At the rev-vdW-DF2 level, CH(ads) on Mo₃Si(110) with Si termination and a precoverage of 17.7 Si/nm² (slab area 1.35 × 10⁻¹⁴ cm² per cell) (remark: the surface itself rearranges; an adsorbed state may be short-lived; the search may have missed a lower arrangement of the layer) shows a shortest C-Si distance (adsorbate C, surface Si) of 1.89 Å and an intra-adsorbate C–H bond length of 1.10 Å.
According to rev-vdW-DF2, cyclo[C(CH₂)CHCHCHCH] on the Si-terminated (021) surface of ZrSi₂ (c < a < b setting) has a shortest C-Si distance (adsorbate C, surface Si) of 1.97 Å and a longest intra-adsorbate C-C bond length of 1.50 Å.
At the rev-vdW-DF2 level, adsorbed HCO on the silicon-terminated (210) surface of HfSi (indexed with b < c < a) shows a shortest C-Si distance (adsorbate C, surface Si) of 1.91 Å, a shortest C-Hf distance (adsorbate C, surface Hf) of 2.32 Å, a shortest O-Hf distance (adsorbate O, surface Hf) of 2.03 Å, an intra-adsorbate C–H bond length of 1.12 Å and an intra-adsorbate C–O bond length of 1.38 Å.